## Li2Sr2Mg2SiTeSe2 [P-3m1], neutral Te vacancy
DFT-r2SCAN results
change of the net moment by a vacancy: 0.00 μB

## LiBaSrOsO₆ [#216], neutral vacancy on the O sublattice (V_O)
DFT-r2SCAN results
change of the net moment by a vacancy: 2.15 μB

## LuHO (lutetium hydride oxide) [#216], neutral vacancy on the Lu sublattice (V_Lu)
DFT-r2SCAN results
change of the net moment by a vacancy: 0.00 μB

## Sr3LaAsSe3 [I-43m], neutral Se vacancy
r²SCAN+rVV10 results
change of the net moment by a vacancy: 0.91 μB

## SrLa3Cr2Ru2O12 [P1], neutral O vacancy
DFT-r2SCAN results
change of the net moment by a vacancy: 0.00 μB

## Zr₅Pd₄CuSn₅ [#44], neutral vacancy on the Zr sublattice (V_Zr)
DFT-r2SCAN results
change of the net moment by a vacancy: 0.00 μB

## K8Sr8PbSn7HCl38F [P1], neutral Sn vacancy
r²SCAN+rVV10 results
change of the net moment by a vacancy: 0.00 μB

## cubic perovskite SrTaO3 [Pm-3m], neutral O vacancy
DFT-r2SCAN results
change of the net moment by a vacancy: 0.00 μB

## Cd₅ZnO₆ [#12], neutral vacancy on the Cd sublattice (V_Cd)
DFT-r2SCAN results
change of the net moment by a vacancy: 0.00 μB

## BaLa₂ZnTe₅ [#140], neutral vacancy on the Te sublattice (V_Te)
r²SCAN+rVV10 results
remark: unsure
change of the net moment by a vacancy: 0.00 μB

## GeSi35C36 [P3m1], neutral Si vacancy
DFT-r2SCAN results
change of the net moment by a vacancy: 0.22 μB

## BiCoGeO₅ [#55], neutral vacancy on the O sublattice (V_O)
r²SCAN+U results
change of the net moment by a vacancy: 2 μB

## Hf2Al [P63/mmc], neutral Hf vacancy
DFT-r2SCAN results
change of the net moment by a vacancy: 0.00 μB

## NaSr₂Ir₆B₆ [#70], neutral vacancy on the Sr sublattice (V_Sr)
DFT-r2SCAN results
change of the net moment by a vacancy: 0.00 μB

## ordered In₀.₅Al₀.₅BO₃ [#5], neutral vacancy on the O sublattice (V_O)
DFT-r2SCAN results
change of the net moment by a vacancy: 0.00 μB

## Ba4CaSi2Sb [I4/mcm], neutral Ca vacancy
DFT-r2SCAN results
change of the net moment by a vacancy: -1.46 μB